Relaxed structures from a DFT study of these cases:
- an O vacancy with added N near the interface of amorphous SiO2 on amorphous InGaZnO4
- an O vacancy near the interface of amorphous SiO2 on amorphous InGaZnO4

They can include metastable forms and reference structures, such as a clean host or a free molecule. Learned potentials proposed many of the starting structures, and made any amorphous part.

A periodic cell (Ga20In20NO149Si35Zn20, charge +3), relaxed in r2SCAN:
245
Lattice="11 0 0 0 11 0 0 0 26.3236" pbc="T T T"
O 6.85 4.558 0.22
Si 8.862 9.674 0.197
O 6.616 1.842 0.379
Zn 0.739 5.641 0.404
O 1.672 7.402 0.374
Zn 8.884 1.81 0.529
O 4.571 3.74 0.472
Ga 6.109 0.113 0.633
O 2.342 2.276 0.669
O 2.027 10.287 0.668
In 5.105 5.781 0.78
O 9.333 0.04 0.89
O 8.985 8.344 1.132
O 5.927 7.664 1.261
Ga 1.478 8.762 1.733
O 9.143 3.164 1.929
O 1.159 4.52 1.91
Zn 3.032 3.755 1.95
O 10.566 6.566 2.084
In 1.99 0.898 2.187
In 7.623 7.413 2.37
O 6.14 10.714 2.409
N 10.978 7.569 2.625
Ga 10.783 3.512 2.674
O 4.333 5.322 2.665
Zn 4.834 9.209 2.671
O 2.949 8.354 2.807
O 6.104 2.834 3.125
O 0.907 10.11 3.067
O 0.464 1.895 3.204
O 3.634 10.839 3.213
Zn 7.972 2.437 3.264
O 3.191 2.446 3.409
Ga 5.679 4.516 3.715
O 7.18 5.694 3.66
Zn 3.836 6.905 3.799
O 8.152 8.617 3.944
Zn 7.49 10.396 3.854
In 5.08 1.198 3.964
O 8.643 0.901 4.235
Ga 2.387 9.854 4.174
O 10.352 4.427 4.267
O 5.318 8.107 4.312
In 10.72 0.592 4.668
In 10.067 8.101 4.696
Zn 0.913 5.302 4.787
O 2.58 6.129 4.989
Ga 2.625 2.222 5.176
O 6.193 10.908 5.248
O 1.857 0.527 5.343
In 8.549 4.828 5.309
Zn 6.939 7.445 5.253
O 4.949 4.658 5.418
O 7.349 3.171 5.56
O 2.853 8.983 5.672
O 10.745 9.745 5.66
O 8.741 6.818 5.788
O 4.34 1.951 5.873
O 1.83 3.709 6
O 0.325 6.883 6.004
Zn 5.092 9.347 5.989
In 7.998 1.255 6.378
O 10.193 1.726 6.391
Ga 3.347 4.97 6.373
Ga 2.047 7.518 6.492
Ga 5.754 3.525 6.715
Zn 10.969 3.423 6.788
O 6.307 7.993 7.061
O 9.539 4.71 7.248
In 2.098 10.467 7.265
O 8.336 10.475 7.396
O 3.195 6.43 7.471
Ga 10.092 6.554 7.471
Zn 10.197 9.72 7.549
O 6.201 1.844 7.611
O 4.301 10.191 7.588
Ga 4.547 1.018 7.662
O 6.634 4.929 7.686
O 3.997 3.887 7.86
O 1.582 8.567 8.036
Ga 7.63 8.89 8.002
O 2.757 1.339 8.06
O 9.311 8.066 8.192
Zn 5.666 6.64 8.437
O 8.537 2.236 8.486
O 0.405 10.914 8.477
Zn 10.297 1.459 8.56
Ga 2.484 3.031 8.626
Ga 7.987 4.046 8.649
O 0.469 6.074 8.697
O 0.613 3.226 8.764
In 2.311 7.023 9.399
Ga 6.81 1.519 9.456
O 4.369 7.713 9.541
O 5.02 0.782 9.685
Ga 10.811 4.689 9.702
O 6.929 9.185 9.673
In 4.817 9.677 9.827
O 8.979 5.01 9.888
O 6.667 3.34 9.953
Zn 4.927 4.195 9.997
Zn 0.93 9.77 10.107
O 3.226 3.067 10.335
O 6.256 6.11 10.445
O 3.494 5.606 10.587
O 2.86 10.193 10.781
O 10.3 10.543 10.833
O 7.645 0.762 10.893
O 1.364 8.07 11.044
In 3.195 1.176 11.141
In 8.387 9.75 11.063
Ga 7.934 5.895 11.228
O 0.558 5.033 11.341
O 9.765 2.623 11.421
Ga 4.773 6.801 11.366
Zn 2.385 4.335 11.585
O 8.943 7.368 11.676
Ga 10.6 1.035 11.922
In 7.729 2.666 11.906
O 1.303 1.739 12.015
O 4.789 8.586 12.055
O 5.66 2.556 12.361
In 0.14 6.982 12.356
Zn 10.546 3.931 12.648
O 7.605 4.687 12.585
In 2.709 8.992 12.777
O 7.601 9.542 12.962
O 4.566 5.791 13.094
O 3.585 1.164 13.196
O 9.902 0.128 13.423
O 2.19 6.933 13.374
O 2.455 4.244 13.507
Si 5.111 1.604 13.599
Zn 8.505 7.913 13.603
Ga 5.754 9.256 13.589
O 5.926 0.198 13.674
O 10.217 5.587 13.652
O 10.403 8.465 13.67
O 1.352 10.242 13.721
In 5.969 4.304 13.935
Si 3.117 5.704 13.93
Zn 7.891 0.235 13.971
In 1.894 2.146 14.091
O 8.2 2.162 14.054
O 10.831 2.744 14.149
Si 10.827 9.957 14.138
O 6.589 7.768 14.41
O 4.047 9.245 14.527
O 5.133 2.62 14.825
Si 9.454 2.622 15.014
Si 9.749 5.538 15.205
O 8.634 6.729 15.414
O 3.419 5.729 15.514
O 9.087 4.108 15.553
O 6.362 5.341 15.596
Si 6.975 6.789 15.659
O 10.361 10.084 15.699
O 1.996 2.074 16.075
O 0.035 5.783 16.131
Si 4.01 9.738 16.098
O 9.711 1.607 16.24
O 5.349 10.633 16.233
O 7.871 10.832 16.377
O 2.7 10.573 16.508
Si 9.486 0.055 16.645
Si 3.572 5.176 17.042
O 4.354 3.786 17.091
O 6.628 7.485 17.069
O 4.189 8.525 17.135
Si 6.479 0.226 17.198
Si 2.411 1.03 17.207
O 6.285 1.821 17.345
O 2.067 5.015 17.645
Si 0.544 5.553 17.637
Si 4.943 2.553 17.922
Si 5.235 7.56 17.903
O 3.762 1.448 18.025
O 4.438 6.166 17.993
O 9.858 10.761 18.174
O 1.233 0.897 18.32
O 10.544 4.531 18.419
O 0.485 7.004 18.358
O 6.425 10.559 18.67
Si 10.84 0.681 19.09
O 9.979 2.049 19.291
O 5.404 3.082 19.398
O 5.702 8.128 19.36
O 2.533 8.174 19.622
Si 10.297 3.57 19.688
Si 1.131 7.369 19.777
Si 5.837 9.672 19.882
O 3.122 3.874 20.375
O 4.316 10.014 20.364
O 0.104 10.969 20.515
O 0.626 3.466 20.581
Si 4.707 3.828 20.624
O 1.434 5.987 20.564
O 0.136 8.31 20.642
O 9.138 4.186 20.691
O 5.16 5.38 20.798
Si 3.273 8.895 20.876
Si 1.777 4.48 20.992
O 6.748 9.922 21.194
Si 0.526 9.696 21.404
O 2.119 9.645 21.736
O 3.971 7.694 21.754
O 5.016 3.05 22.02
Si 4.912 6.414 22.006
Si 8.828 3.956 22.244
O 6.399 6.909 22.395
O 7.608 2.948 22.471
O 1.869 4.495 22.606
O 10.763 9.761 22.826
Si 6.688 10.377 22.759
O 6.058 0.86 23.001
Si 6.151 2.457 22.988
O 8.832 7.968 22.952
O 10.162 3.496 23.05
O 8.412 5.34 23.117
Si 7.727 6.858 23.247
O 8.244 10.514 23.24
O 4.264 5.542 23.259
Si 9.374 9.408 23.529
O 5.873 9.305 23.626
Si 2.857 4.919 23.771
O 5.926 3.08 24.497
Si 10.444 3.36 24.631
O 2.128 6.165 24.588
O 2.934 3.593 24.729
O 2.73 8.998 24.845
O 2.801 0.795 24.918
O 7.382 6.848 24.871
O 0.649 2.374 24.976
O 9.628 9.309 25.129
O 9.008 2.935 25.286
Si 2.228 2.267 25.378
O 10.563 4.888 25.364
In 8.442 5.062 25.391
Si 2.675 7.466 25.397
In 5.891 8.451 25.44
O 4.235 7.098 25.725
Si 3.03 10.378 25.69
Si 5.943 3.206 26.109
O 7.254 9.906 26.155
O 4.588 10.264 26.234

A periodic cell (Ga20In20NO149Si35Zn20, charge +4, net moment 1 μB), relaxed in r2SCAN:
245
Lattice="11 0 0 0 11 0 0 0 26.3236" pbc="T T T"
O 6.974 4.489 0.093
Si 9.452 10.075 0.053
O 7.755 9.851 0.312
O 9.876 0.537 0.431
O 6.779 1.794 0.383
O 1.578 7.456 0.432
O 4.718 3.677 0.535
Zn 0.777 5.633 0.498
Zn 8.881 2.1 0.619
Ga 6.311 0.073 0.75
O 2.274 2.451 0.729
O 2.12 10.384 0.722
In 5.363 5.7 0.906
O 6.529 7.436 1.048
O 10.112 8.964 1.107
Ga 1.165 8.943 1.628
In 8.256 8.147 1.792
Zn 2.967 3.837 2.039
O 9 3.258 2.143
O 1.022 4.662 2.143
In 1.889 0.995 2.205
O 9.79 6.484 2.256
O 6.076 10.684 2.495
O 4.248 5.331 2.644
O 2.605 8.4 2.815
Zn 4.642 9.342 2.825
Ga 10.655 3.556 2.85
O 0.714 10.197 3.047
N 10.612 6.984 3.054
O 5.951 2.786 3.162
O 0.364 1.934 3.262
O 3.464 10.874 3.269
O 3.076 2.494 3.485
Zn 7.821 2.464 3.457
Zn 3.572 6.92 3.685
O 8.118 8.647 3.744
Ga 5.504 4.455 3.798
O 6.956 5.565 3.925
In 4.947 1.185 4.028
Zn 7.315 10.349 4.073
O 5.07 8.087 4.241
Ga 2.173 9.823 4.162
O 8.517 0.852 4.298
Zn 0.677 5.655 4.421
O 10.285 4.345 4.545
In 10.605 0.6 4.693
Zn 6.711 7.295 4.947
In 9.785 8.185 4.933
O 2.406 6.101 4.958
Ga 2.525 2.207 5.242
O 5.922 10.803 5.293
O 1.737 0.533 5.374
In 8.327 4.865 5.404
O 4.732 4.556 5.46
O 7.223 3.089 5.602
O 2.689 8.978 5.681
O 10.751 9.759 5.707
O 8.484 6.89 5.843
O 4.237 1.905 5.957
O 0.15 6.918 6.042
Zn 4.89 9.222 6.018
O 1.808 3.586 6.265
O 10.11 1.761 6.409
Ga 3.163 4.967 6.354
In 7.954 1.278 6.48
Zn 10.826 3.548 6.542
Ga 1.872 7.524 6.513
Ga 5.586 3.451 6.746
O 6.157 7.91 6.96
O 8.246 10.327 7.109
O 9.389 4.73 7.286
In 1.975 10.458 7.271
O 3.023 6.417 7.449
Ga 9.993 6.538 7.551
Zn 10.086 9.741 7.613
O 4.173 10.12 7.641
Ga 4.465 0.934 7.691
O 6.108 1.776 7.678
O 6.538 4.851 7.688
O 3.945 3.894 7.908
Ga 7.497 8.818 7.86
O 1.464 8.567 8.098
O 2.69 1.265 8.182
O 9.197 8.064 8.222
Zn 5.624 6.597 8.384
Zn 10.312 1.573 8.501
O 8.446 2.187 8.532
Ga 2.347 3.024 8.488
O 0.295 10.931 8.493
O 0.492 3.215 8.737
Ga 7.895 4.006 8.666
O 0.374 6.065 8.739
In 2.248 6.98 9.399
Ga 6.705 1.484 9.522
O 4.315 7.656 9.503
O 6.862 9.273 9.54
Ga 10.747 4.638 9.707
O 4.941 0.733 9.755
Zn 4.777 4.138 9.83
In 4.736 9.623 9.804
O 8.913 4.94 9.91
O 6.55 3.311 10.015
Zn 0.852 9.676 10.061
O 3.075 3.043 10.259
O 6.271 6.174 10.397
O 3.467 5.569 10.561
O 2.779 10.112 10.757
O 10.222 10.422 10.842
O 7.565 0.756 10.973
In 3.042 1.121 10.963
In 8.297 9.675 11.001
O 1.333 8.012 11.059
Ga 7.918 5.925 11.187
O 0.52 5.001 11.333
Ga 4.75 6.771 11.296
O 9.768 2.581 11.403
Zn 2.352 4.301 11.546
O 8.924 7.387 11.652
Ga 10.521 0.942 11.867
In 7.764 2.693 11.893
O 1.226 1.63 11.972
O 4.763 8.548 12.03
In 0.12 6.941 12.361
O 5.694 2.64 12.539
O 7.619 4.71 12.55
Zn 10.573 3.884 12.644
In 2.682 8.955 12.751
O 7.55 9.514 12.934
O 3.574 1.134 13.039
O 4.544 5.775 13.045
O 9.89 0.092 13.435
O 2.172 6.896 13.385
O 2.44 4.194 13.464
Si 5.05 1.5 13.553
O 10.202 5.548 13.641
Zn 8.511 7.912 13.592
Ga 5.74 9.174 13.57
O 5.901 0.163 13.723
O 10.404 8.436 13.683
O 1.357 10.228 13.73
Zn 7.893 0.212 13.925
In 6.002 4.439 13.862
Si 3.097 5.65 13.896
In 1.836 2.032 13.987
O 8.191 2.149 14.037
Si 10.83 9.928 14.145
O 10.83 2.718 14.155
O 6.614 7.692 14.391
O 4.059 9.204 14.518
O 5.082 2.662 14.713
Si 9.443 2.6 15.007
Si 9.778 5.505 15.207
O 8.676 6.705 15.434
O 3.483 5.647 15.464
O 9.094 4.085 15.555
O 6.412 5.29 15.603
Si 7.025 6.749 15.665
O 10.399 10.064 15.711
O 2.297 2.013 15.913
O 0.09 5.725 16.102
Si 4.034 9.653 16.104
O 9.707 1.583 16.226
O 5.375 10.544 16.274
O 7.899 10.78 16.361
O 2.739 10.496 16.539
Si 9.506 0.032 16.642
O 4.445 3.699 17.002
Si 3.639 5.09 16.989
Si 2.496 1.003 17.135
O 6.662 7.442 17.064
O 4.202 8.409 17.102
Si 6.524 0.152 17.209
O 6.302 1.751 17.335
O 2.137 4.91 17.585
Si 0.639 5.521 17.6
Si 4.984 2.508 17.938
Si 5.263 7.48 17.893
O 3.79 1.417 18.044
O 4.503 6.061 17.965
O 1.213 1.004 18.113
O 9.881 10.787 18.179
O 0.66 6.994 18.271
O 10.632 4.559 18.437
O 6.539 10.5 18.687
Si 10.909 0.741 19.007
O 10.058 2.093 19.282
O 5.737 8.065 19.34
O 5.424 3.108 19.384
O 2.678 8.114 19.604
Si 10.388 3.601 19.708
Si 1.234 7.382 19.714
Si 5.919 9.601 19.874
O 4.41 10.002 20.321
O 0.331 0.054 20.397
O 3.186 3.985 20.4
O 0.239 8.403 20.483
O 0.702 3.51 20.634
Si 4.77 3.872 20.631
O 1.426 6.032 20.583
O 9.196 4.192 20.678
O 5.291 5.401 20.839
Si 3.389 8.871 20.851
Si 1.835 4.552 21.045
O 6.795 9.77 21.223
Si 0.671 9.756 21.273
O 2.236 9.638 21.684
O 4.092 7.714 21.777
O 5.07 3.071 22.011
Si 5.037 6.439 22.043
Si 8.908 3.98 22.235
O 6.507 6.978 22.436
O 7.664 3.007 22.509
O 1.984 4.621 22.659
O 10.883 9.861 22.667
Si 6.808 10.387 22.728
O 6.121 0.847 22.841
O 8.959 8.056 22.822
Si 6.207 2.442 22.953
O 10.252 3.533 23.032
O 8.543 5.404 23.057
O 8.379 10.629 23.086
Si 7.894 6.931 23.191
O 4.408 5.598 23.325
Si 9.499 9.51 23.35
Si 2.989 4.987 23.838
O 6.145 9.392 23.807
O 5.937 2.923 24.495
Si 10.579 3.387 24.606
O 2.312 6.208 24.723
O 3.068 3.646 24.769
O 7.641 6.938 24.831
O 0.8 2.398 24.883
O 9.779 9.443 24.942
O 2.881 9.02 25.001
O 3.027 0.876 25.09
O 9.124 3.02 25.256
In 8.567 5.098 25.319
Si 2.338 2.341 25.427
O 10.72 4.911 25.367
In 6.065 8.391 25.518
Si 2.77 7.497 25.598
Si 3.207 10.418 25.807
Si 6.033 3.14 26.088
O 4.31 7.165 26.074
O 4.798 10.229 26.313

A periodic cell (Ga20In20NO149Si35Zn20, charge +2, net moment 1 μB), relaxed in r2SCAN:
245
Lattice="11 0 0 0 11 0 0 0 26.3236" pbc="T T T"
O 6.873 4.471 0.044
O 4.743 10.267 0.015
O 7.503 9.781 0.105
Si 9.146 9.843 0.19
O 6.845 1.753 0.311
O 1.579 7.523 0.363
O 4.683 3.479 0.453
Zn 8.948 1.955 0.591
In 5.075 5.573 0.615
Ga 6.277 0.077 0.693
O 9.68 0.23 0.695
Zn 0.333 5.931 0.734
O 2.135 10.494 0.762
O 2.144 2.663 0.858
O 9.389 5.99 1.182
O 6.188 7.31 1.152
O 9.452 8.702 1.469
Ga 1.4 8.965 1.671
O 9.029 3.125 2.133
Zn 2.753 3.983 2.24
In 7.883 6.896 2.222
N 10.555 8.401 2.208
In 2.001 1.093 2.259
O 0.925 4.895 2.408
O 6.145 10.712 2.462
O 4.239 5.307 2.57
O 2.781 8.431 2.828
Zn 4.78 9.299 2.776
Ga 10.594 3.595 2.897
O 6.028 2.767 3.053
O 0.923 10.359 3.102
O 0.47 2.054 3.339
O 3.628 10.912 3.271
Zn 7.891 2.365 3.464
O 3.152 2.546 3.531
Ga 5.557 4.431 3.636
Zn 3.735 6.918 3.68
O 8.009 8.375 3.714
O 7.05 5.582 3.797
Zn 7.469 10.206 3.847
In 5.122 1.17 4.012
O 8.635 0.699 4.213
Ga 2.353 9.915 4.194
O 5.179 8.094 4.284
Zn 0.823 5.514 4.426
In 9.951 8.123 4.53
In 10.717 0.569 4.633
O 10.251 4.367 4.588
O 2.57 6.072 4.965
Zn 6.844 7.363 5.085
O 6.192 10.795 5.248
Ga 2.634 2.193 5.278
O 1.849 0.518 5.426
O 7.333 2.919 5.419
O 4.883 4.51 5.354
In 8.279 4.8 5.537
O 10.671 9.694 5.585
O 2.856 8.995 5.658
O 8.716 6.836 5.757
O 0.307 6.937 5.814
O 4.367 1.873 5.936
Zn 5.04 9.321 5.989
O 1.921 3.609 6.271
Ga 3.362 4.949 6.343
In 8.012 1.109 6.375
O 10.184 1.693 6.363
Ga 2.048 7.485 6.391
Zn 10.895 3.483 6.48
Ga 5.706 3.336 6.63
O 6.27 7.932 6.977
O 6.816 4.708 7.346
O 9.558 4.698 7.284
Ga 10.085 6.554 7.32
In 2.105 10.423 7.301
O 3.333 6.473 7.405
O 8.334 10.352 7.381
Zn 10.205 9.637 7.504
O 6.219 1.706 7.615
O 4.282 10.127 7.648
Ga 4.543 0.946 7.763
O 4.083 3.891 7.865
O 1.512 8.49 7.917
Ga 7.612 8.77 7.972
O 2.756 1.302 8.132
Zn 5.218 6.879 8.244
O 9.306 7.991 8.193
Zn 10.384 1.509 8.447
O 8.549 2.167 8.481
Ga 2.418 3.059 8.468
O 0.488 6.036 8.547
O 0.383 10.855 8.461
Ga 8.002 3.982 8.589
O 0.554 3.195 8.745
Ga 6.84 1.51 9.438
In 2.174 7.058 9.378
Ga 10.753 4.694 9.582
O 4.184 7.823 9.588
O 6.889 9.153 9.632
O 5.006 0.796 9.734
Zn 4.872 4.231 9.84
O 8.919 5.01 9.843
O 6.637 3.35 9.871
In 4.813 9.717 9.942
O 3.149 3.122 10.232
Zn 0.876 9.849 10.151
O 6.121 6.108 10.305
O 3.378 5.658 10.522
O 2.799 10.239 10.817
O 10.238 10.579 10.845
O 7.596 0.763 10.919
O 1.263 8.119 11.013
In 8.344 9.742 11.02
In 3.117 1.249 11.065
Ga 7.821 5.927 11.101
O 0.467 5.087 11.252
Ga 4.682 6.807 11.302
O 9.7 2.664 11.424
Zn 2.293 4.354 11.493
O 8.842 7.388 11.618
Ga 10.527 1.08 11.912
In 7.674 2.729 11.863
O 1.237 1.777 11.989
O 4.763 8.61 12.036
O 5.624 2.583 12.323
In 0.063 7.007 12.312
O 7.511 4.759 12.506
Zn 10.517 3.975 12.608
In 2.669 9.035 12.767
O 7.551 9.574 12.93
O 4.498 5.82 13.031
O 3.536 1.198 13.128
O 2.135 6.976 13.339
O 9.861 0.171 13.431
O 2.377 4.282 13.43
Si 5.056 1.634 13.553
Zn 8.439 7.92 13.551
O 10.329 8.501 13.62
Ga 5.723 9.284 13.573
O 5.874 0.231 13.68
O 10.202 5.615 13.651
O 1.302 10.258 13.713
Zn 7.849 0.29 13.889
In 5.9 4.34 13.874
Si 3.053 5.728 13.872
O 8.158 2.211 14.028
In 1.856 2.179 14.053
O 10.796 2.784 14.123
Si 10.774 9.978 14.121
O 6.551 7.779 14.372
O 4.026 9.277 14.516
O 5.054 2.66 14.771
Si 9.42 2.647 14.989
Si 9.723 5.562 15.204
O 8.598 6.748 15.391
O 9.062 4.13 15.544
O 6.329 5.353 15.542
O 3.381 5.722 15.454
Si 6.94 6.8 15.621
O 10.341 10.09 15.69
O 1.99 2.098 16.039
Si 3.998 9.746 16.095
O 9.685 1.621 16.207
O 10.983 5.811 16.166
O 5.366 10.586 16.28
O 7.872 10.823 16.418
O 2.707 10.612 16.489
Si 9.482 0.073 16.642
O 4.363 3.796 17.026
Si 3.555 5.17 16.986
O 6.579 7.497 17.025
O 4.123 8.508 17.109
Si 6.49 0.213 17.235
Si 2.419 1.071 17.183
O 6.28 1.811 17.326
O 2.057 4.982 17.591
Si 0.547 5.553 17.651
Si 4.956 2.586 17.889
Si 5.192 7.562 17.871
O 3.765 1.491 18.006
O 4.408 6.16 17.951
O 9.888 10.795 18.168
O 1.256 0.926 18.305
O 0.562 7.003 18.377
O 10.57 4.544 18.473
O 6.468 10.579 18.73
Si 10.879 0.693 19.095
O 10.036 2.061 19.332
O 5.442 3.165 19.332
O 5.688 8.127 19.316
O 2.607 8.167 19.656
Si 10.357 3.578 19.751
Si 1.205 7.361 19.8
Si 5.884 9.639 19.909
O 3.199 3.893 20.41
O 4.377 10.028 20.396
O 0.165 10.954 20.504
O 0.71 3.472 20.611
Si 4.791 3.862 20.616
O 1.502 5.986 20.592
O 0.202 8.308 20.651
O 9.208 4.165 20.762
O 5.234 5.413 20.829
Si 3.344 8.898 20.91
Si 1.856 4.486 21.043
O 6.796 9.735 21.246
Si 0.589 9.693 21.412
O 4.083 7.726 21.781
O 2.18 9.647 21.755
O 5.166 3.025 21.949
Si 5.019 6.438 22.055
Si 8.922 3.918 22.33
O 7.742 2.847 22.519
O 6.507 6.916 22.452
O 1.976 4.523 22.654
O 6.136 0.765 22.85
O 10.826 9.755 22.834
Si 6.752 10.269 22.795
Si 6.252 2.361 22.928
O 8.965 7.883 22.974
O 10.284 3.488 23.092
O 8.481 5.282 23.157
O 4.359 5.589 23.308
Si 7.843 6.779 23.302
O 8.305 10.409 23.306
Si 9.466 9.322 23.547
Si 2.877 5.138 23.813
O 5.951 9.303 23.794
O 5.921 2.857 24.442
O 2.183 6.517 24.369
Si 10.637 3.474 24.672
O 0.839 2.433 24.934
O 2.937 3.957 24.95
O 7.521 6.85 24.91
O 2.793 9.201 24.979
O 9.76 9.206 25.165
O 3.083 1.089 25.252
O 10.867 4.975 25.339
O 9.224 3.086 25.406
Si 2.662 7.627 25.436
Si 2.337 2.548 25.559
In 6.048 8.338 25.563
In 8.691 5.192 25.721
Si 3.195 10.554 25.825
O 4.184 7.172 25.869
Si 6.055 3.074 26.03

A periodic cell (Ga20In20NO149Si35Zn20, charge +3), relaxed in r2SCAN:
245
Lattice="11 0 0 0 11 0 0 0 26.3236" pbc="T T T"
O 6.91 4.519 0.092
O 7.552 9.839 0.119
Si 9.175 9.998 0.084
O 6.845 1.791 0.325
O 1.619 7.502 0.315
O 4.702 3.526 0.437
O 9.721 0.381 0.56
Zn 8.909 2.078 0.599
In 5.064 5.606 0.609
Ga 6.274 0.112 0.696
Zn 0.361 5.888 0.725
O 2.177 10.505 0.727
O 2.176 2.658 0.837
O 9.41 6.229 1.116
O 6.175 7.347 1.167
Ga 1.558 8.926 1.571
O 9.617 9.031 1.587
In 1.993 1.083 2.227
O 8.978 3.204 2.164
Zn 2.747 3.976 2.227
N 10.635 8.603 2.18
In 7.815 6.786 2.268
O 0.898 4.866 2.401
O 6.121 10.677 2.451
O 4.234 5.289 2.568
O 2.85 8.392 2.791
Zn 4.788 9.246 2.765
Ga 10.587 3.555 2.91
O 5.993 2.706 3.046
O 0.855 10.223 3.043
O 0.386 1.944 3.239
O 3.572 10.881 3.24
Zn 7.868 2.332 3.469
O 3.09 2.529 3.523
Ga 5.522 4.368 3.632
Zn 3.754 6.875 3.716
O 8.058 8.33 3.681
O 7.027 5.509 3.803
Zn 7.447 10.152 3.849
In 5.094 1.11 4.008
O 8.614 0.655 4.195
Ga 2.315 9.872 4.175
O 5.202 8.053 4.292
Zn 0.817 5.438 4.483
O 10.252 4.302 4.605
In 10.683 0.548 4.654
In 9.907 8.095 4.653
O 2.552 6.054 4.974
Zn 6.83 7.322 5.124
O 6.164 10.737 5.233
Ga 2.623 2.164 5.286
O 1.818 0.481 5.367
O 7.313 2.867 5.41
O 4.858 4.473 5.351
In 8.271 4.737 5.555
O 2.834 8.952 5.629
O 10.721 9.671 5.604
O 8.658 6.784 5.777
O 0.273 6.881 5.842
O 4.356 1.832 5.912
Zn 5.023 9.279 6.01
O 1.895 3.596 6.235
In 7.994 1.079 6.395
O 10.162 1.656 6.378
Ga 3.35 4.92 6.361
Ga 2.034 7.448 6.397
Ga 5.683 3.295 6.63
Zn 10.894 3.433 6.552
O 6.247 7.903 7.009
O 6.808 4.654 7.334
O 9.542 4.659 7.294
O 8.345 10.277 7.301
In 2.076 10.384 7.281
O 3.325 6.448 7.415
Ga 10.079 6.496 7.377
Zn 10.214 9.589 7.539
O 6.193 1.663 7.615
O 4.242 10.094 7.644
Ga 4.513 0.908 7.765
O 4.058 3.848 7.862
O 1.479 8.452 7.902
O 2.719 1.288 8.046
Ga 7.598 8.746 7.99
O 9.292 7.951 8.199
Zn 5.217 6.857 8.303
Zn 10.348 1.454 8.498
O 8.521 2.129 8.487
Ga 2.4 3.019 8.493
O 0.38 10.824 8.472
Ga 7.98 3.95 8.604
O 0.484 5.981 8.573
O 0.53 3.156 8.744
In 2.155 7.038 9.39
Ga 6.79 1.497 9.456
Ga 10.739 4.647 9.623
O 4.15 7.818 9.611
O 6.884 9.185 9.635
O 4.959 0.782 9.729
O 8.904 4.997 9.839
O 6.605 3.339 9.869
Zn 4.841 4.207 9.855
In 4.796 9.703 9.979
O 3.124 3.086 10.24
Zn 0.863 9.855 10.197
O 6.115 6.127 10.282
O 3.385 5.624 10.519
O 10.217 10.623 10.832
O 7.558 0.762 10.93
O 2.785 10.232 10.853
O 1.24 8.106 11.004
In 3.109 1.238 11.129
Ga 7.811 5.929 11.098
In 8.332 9.758 11.054
O 0.464 5.072 11.271
Ga 4.674 6.796 11.314
O 9.682 2.673 11.424
Zn 2.288 4.337 11.511
O 8.827 7.39 11.617
Ga 10.518 1.098 11.941
In 7.653 2.712 11.887
O 1.228 1.794 12.014
O 4.768 8.608 12.045
O 5.593 2.572 12.319
In 0.056 7.006 12.321
O 7.487 4.754 12.494
Zn 10.489 3.982 12.625
In 2.674 9.031 12.802
O 4.498 5.822 13.032
O 7.555 9.58 12.962
O 3.523 1.198 13.18
O 2.135 6.975 13.338
O 9.848 0.169 13.439
O 2.381 4.285 13.444
Si 5.053 1.637 13.573
Zn 8.434 7.913 13.561
O 10.323 8.503 13.62
Ga 5.725 9.283 13.591
O 5.87 0.233 13.687
O 10.18 5.624 13.654
O 1.293 10.261 13.706
In 5.902 4.351 13.894
Si 3.056 5.732 13.882
Zn 7.839 0.283 13.97
O 8.151 2.216 14.043
In 1.845 2.199 14.086
O 10.783 2.787 14.127
Si 10.769 9.979 14.125
O 6.545 7.768 14.373
O 4.027 9.272 14.531
O 5.077 2.668 14.784
Si 9.412 2.658 15.004
Si 9.722 5.575 15.216
O 8.6 6.762 15.407
O 3.398 5.733 15.459
O 9.062 4.143 15.557
O 6.339 5.356 15.563
Si 6.942 6.808 15.635
O 10.351 10.095 15.696
O 1.988 2.124 16.068
Si 4 9.756 16.108
O 9.691 1.63 16.216
O 10.997 5.826 16.155
O 5.375 10.59 16.277
O 7.88 10.835 16.39
O 2.713 10.633 16.486
Si 9.491 0.08 16.645
O 4.375 3.807 17.036
Si 3.569 5.181 16.994
O 6.579 7.519 17.03
O 4.125 8.529 17.135
Si 6.5 0.22 17.227
Si 2.425 1.085 17.198
O 6.292 1.817 17.316
O 2.067 4.994 17.59
Si 0.559 5.569 17.643
Si 4.971 2.592 17.891
Si 5.198 7.578 17.886
O 3.778 1.499 18.012
O 4.417 6.174 17.959
O 9.884 10.806 18.172
O 1.261 0.929 18.317
O 0.578 7.018 18.372
O 10.576 4.56 18.456
O 6.496 10.584 18.72
Si 10.877 0.707 19.097
O 10.036 2.077 19.329
O 5.472 3.162 19.333
O 5.706 8.14 19.331
O 2.627 8.189 19.646
Si 10.365 3.596 19.735
Si 1.23 7.373 19.791
Si 5.908 9.658 19.909
O 3.22 3.884 20.386
O 4.403 10.05 20.396
O 0.159 10.967 20.507
O 0.723 3.487 20.589
Si 4.811 3.868 20.605
O 1.54 5.997 20.578
O 0.229 8.315 20.652
O 9.227 4.201 20.75
O 5.24 5.425 20.808
Si 3.364 8.92 20.898
Si 1.879 4.489 21.014
O 6.823 9.778 21.246
Si 0.612 9.707 21.399
O 2.202 9.676 21.743
O 4.09 7.743 21.778
O 5.187 3.049 21.952
Si 5.029 6.455 22.028
Si 8.94 3.951 22.314
O 6.52 6.945 22.412
O 7.77 2.871 22.505
O 2.006 4.512 22.627
O 10.859 9.765 22.832
Si 6.778 10.304 22.795
O 6.165 0.8 22.885
Si 6.282 2.399 22.928
O 8.982 7.901 22.96
O 10.302 3.533 23.086
O 8.488 5.311 23.153
O 4.389 5.598 23.29
Si 7.844 6.808 23.27
O 8.334 10.431 23.318
Si 9.492 9.335 23.519
Si 2.905 5.138 23.776
O 5.983 9.326 23.79
O 2.206 6.525 24.317
O 5.978 2.923 24.443
Si 10.639 3.517 24.664
O 0.828 2.466 24.942
O 2.948 3.972 24.932
O 7.512 6.887 24.883
O 2.809 9.216 24.946
O 3.082 1.107 25.205
O 9.793 9.22 25.156
O 10.882 5.019 25.337
O 9.213 3.169 25.397
Si 2.694 7.632 25.372
Si 2.34 2.566 25.533
In 6.073 8.369 25.557
In 8.703 5.277 25.697
O 4.211 7.196 25.831
Si 3.225 10.578 25.77
Si 6.085 3.129 26.032
O 4.771 10.299 26.287
